Calculated properties

formula & system & functional & remark & result \\
\hline
otherwise H-terminated Si(001)-(2×1) with rebonded SB steps & reaction Si3H8(g) → SiH(SiH3)2* + H* (dissociative adsorption) at two neighbouring rebonded atoms at a step's foot (bare Si and bare Si), 4.73 nm² surface cell & RPBE//r2SCAN+rVV10 & not checked against measurements & ΔE$_{ads}$ before reaction (negative if bound) 0.22 eV; E$_{rxn}$ (product vs. separated reactants) -1.97 eV \\
amorphous SiO$_2$ slab with an areal density of 4.1 OH per nm² & etch step (*O)2SiF2 + HF(g) → (*O)SiF3 + *OH (HF breaking the Si-O back bond, with a neighbouring group of the surface as the proton's relay; once the site has reacted with 1 HF), site with one Si atom initially bonded to two F (1.57, 1.58 Å) and two O (1.59, 1.61 Å), 1.45 nm² surface cell & ωB97M-V//r2SCAN+rVV10 & not checked against measurements; one patch of a glass that a learned potential made; one site of one small amorphous model; the surface is metastable, as it has a lower form & adsorption energy of the reactant in the initial state, negative when bound -0.60 eV; product energy with respect to the separated reactants -0.42 eV; lowest reaction energy found among the sites, separated reactants to product -0.62 eV \\
Si0.5Ge0.5(100)-(2×1), with one H on each dimer atom & reaction Si-H* + Hf(NMe2)4 → Si-Hf(NMe2)3* + HNMe2 (ligand exchange on a hydrogen-ended surface), 1.22 nm² cell & rev-vdW-DF2//r2SCAN+rVV10 & not checked against measurements; one random arrangement of the alloy & ΔE$_{ads}$ before reaction (negative if bound) -0.62 eV; energy of the separated products relative to the separated reactants -0.13 eV; ΔE$_{rxn}$ from the separated reactants to the adsorbed products, prior to desorption -0.37 eV; desorption energy of the gaseous product 0.24 eV \\
β-Si$_3$N$_4$(0001) surface with 6.0 NH$_2$/nm² and 6.0 NH/nm² & reaction N-H* + AlMe2Cl → N-AlMeCl* + CH4 (first ligand exchange), 1.50 nm² surface cell & ωB97M-V//r2SCAN+rVV10 with a CCSD(T) cluster correction & not checked against measurements & ΔE$_{ads}$ before reaction (negative if bound) -1.79 eV; energy of the separated products relative to the separated reactants -1.41 eV; ΔE$_{rxn}$ from the separated reactants to the adsorbed products, prior to desorption -1.59 eV; desorption energy of the gaseous product 0.17 eV \\
hydroxylated (0001) surface of α-Al$_2$O$_3$ with a bridging OH density of 15.3 nm⁻² & reaction OH* + EtSH → SEt* + H2O (surface group's replacement), 1.37 nm² surface cell & r2SCAN+rVV10 & not checked against measurements & ΔE$_{ads}$ before reaction (negative if bound) -0.53 eV; overall reaction energy at the best site found, separated reactants to separated products 1.22 eV \\
unterminated amorphous InGaZnO$_4$ & reaction H2S → SH* + H* (dissociative adsorption), 1.16 nm² supercell & HSE06-D3(BJ)//r2SCAN+rVV10 & not checked against measurements; one patch of a glass that a learned potential made & pre-reaction adsorption energy (negative = energetically favorable) -1.10 eV; energy change on forming the product from the separated reactants -2.14 eV; reaction energy (from the separated reactants to the product, at the best site found) -2.35 eV \\
hydrogen-terminated Ge(001)-2×1 surface & reaction GaCl3(g) + H* → GaCl2* + HCl(g) (exchange with a surface group; the two bonds swap partners) at a surface Ge atom, 2.56 nm² surface cell & ωB97M-V//r2SCAN+rVV10 with a CCSD(T) cluster correction & not checked against measurements & ΔE$_{ads}$ before reaction (negative if bound) -0.81 eV; energy of the separated products relative to the separated reactants -0.04 eV; ΔE$_{rxn}$ from the separated reactants to the adsorbed products, prior to desorption -0.40 eV; desorption energy of the gaseous product 0.36 eV \\
HfF4(100) & ligand transfer F* + Si(CH3)4 → CH3* + SiF(CH3)3, which hands CH3 to a top Hf atom (originally bonded to 6 F), 1.52 nm² cell & ωB97M-V//r2SCAN+rVV10 & not checked against measurements & adsorption energy of the reactant in the initial state, negative when bound -0.58 eV; ΔE (separated reactants → separated products) 0.61 eV; ΔE$_{rxn}$ (separated reactants → adsorbed products, before desorption) -0.42 eV; product desorption energy 1.04 eV \\
clean Si(001)-2×1, with one Sn atom just under the site & reaction BH3(g) → BH2* + H* (dissociative adsorption) at the two atoms of one dimer (bare Si and bare Si), 2.36 nm² cell & RPBE//r2SCAN+rVV10 & not checked against measurements & ΔE$_{ads}$ before reaction (negative if bound) -1.62 eV; E$_{rxn}$ (product vs. separated reactants) -1.59 eV \\
otherwise H-terminated 4H-SiC(0001) & reaction SiH2Cl2(g) → SiH2Cl* + Cl* (dissociative adsorption) at two neighbouring top atoms (bare Si and bare Si), 0.98 nm² surface cell & HSE06-D3(BJ)//r2SCAN+rVV10 & not checked against measurements; its electronic state is in doubt & ΔE$_{ads}$ before reaction (negative if bound) -0.45 eV; E$_{rxn}$ (product vs. separated reactants) -3.48 eV \\
clean GaAs(001)-(2×4)β2 & reaction H2S(g) → SH* + H* (dissociative adsorption; SH goes to the Ga atom and H to the As atom) at a threefold atom at the trench's edge and the dimer atom that it bears (bare Ga and bare As), 2.55 nm² surface cell & HSE06-D3(BJ)//r2SCAN+rVV10 & not checked against measurements & ΔE$_{ads}$ before reaction (negative if bound) -0.89 eV; E$_{rxn}$ (product vs. separated reactants) -1.19 eV \\
aminated monoclinic HfO$_2$(001), with 3.8 bridging NH$_2$ and 3.8 bridging OH per nm² & etch step *Hf + *OH + HI(g) → *Hf-I + H2O(g) (HI turning OH into H2O), 1.06 nm² surface cell & ωB97M-V//r2SCAN+rVV10 & not checked against measurements; the surface is metastable, as it has a lower form & adsorption energy of the reactant in the initial state, negative when bound -0.31 eV \\
clean Si(001)-2×1 with a single Ga atom immediately beneath the site & reaction SiH3CH3(g) → SiH2CH3* + H* (dissociative adsorption) at the two atoms of one dimer (bare Si and bare Si), 2.36 nm² surface cell & rev-vdW-DF2//r2SCAN+rVV10 & not checked against measurements & ΔE$_{ads}$ before reaction (negative if bound) -0.54 eV; E$_{rxn}$ (product vs. separated reactants) -2.07 eV \\
surface-fluorinated bixbyite In$_2$O$_3$(111) (F coverage: 3.4 atoms/nm²) & ligand transfer F* + BCl3 → Cl* + BFCl2, which hands Cl to a top In atom (originally bonded to 3 O and 3 F), 1.78 nm² surface cell & ωB97M-V//r2SCAN+rVV10 & not checked against measurements & adsorption energy of the reactant in the initial state, negative when bound -1.85 eV; ΔE (separated reactants → separated products) -1.04 eV; ΔE$_{rxn}$ (separated reactants → adsorbed products, before desorption) -1.27 eV; product desorption energy 0.23 eV \\